DFT results

| compound | symmetry | system | method | remark | result |
|---|---|---|---|---|---|
| monoclinic hafnium oxide | - | C–F defect pair (C_O–F_O), charge +2, spin 1/2, on the O site with 3 Hf at a mean 2.08 Å and the O site with 3 Hf at a mean 2.08 Å, about C1 symmetry, nucleus: O with 1 C at 1.45 Å and 3 Hf at 2.20 to 2.21 Å, 1.45 Å from the atom with the most spin | r2SCAN on HSE06 geometries | in a test radical the isotropic part was over 25% off the all-electron value | ¹⁷O hyperfine coupling (A_xx + A_yy + A_zz)/3 -22.3 MHz; ¹⁷O anisotropic hfi parameter (A∥ − a)/2 -11.9 MHz |
| alpha-quartz SiO2 | P3221 | As on Si's site next to C on Si's site, charge 0, spin 1/2, about C1 symmetry, nucleus: O with 1 Si at 1.62 Å and 1 As at 1.73 Å, 1.73 Å from the atom with the most spin, the higher in isotropic coupling's size of 2 such | hybrid DFT (HSE06) | this charge is never the stable one | ¹⁷O hyperfine coupling (A_xx + A_yy + A_zz)/3 -21.6 MHz; ¹⁷O anisotropic hfi parameter (A∥ − a)/2 -8.50 MHz; ¹⁷O C_Q -7.98 MHz; quadrupole asymmetry parameter 0.40; spin density integrated over the atom's Voronoi cell 0.044 electrons; s-orbital spin population in the atom's PAW sphere 0.003 electrons |